DFT results

Within r²SCAN ΔSCF on r²SCAN+rVV10 geometries, a surface Rh atom (bonded to 9 Rh, and to N of the adsorbate; 0.1 Å above the adsorbate-free surface's top heavy atom; one of 3 alike) beside reacted NF3 (split into N (on Rh) and 3 × F (on Rh)) on clean Rh(111) surface (surface concentration Γ = 1.01 nm⁻²) (remark: its lab check passed, but had no case like this; other products may be lower) is found to have a core-level Rh 3d5/2 binding energy (from the Fermi level, calibrated to one measured line) of 307.28 eV, a core-level Rh 3d5/2 binding-energy shift (relative to the substrate's own line) of 0.06 eV, an initial-state part of the Rh 3d5/2 shift (relative to the substrate's own line) of -0.11 eV and a final-state (screening) part of the Rh 3d5/2 shift (relative to the substrate's own line) of 0.17 eV.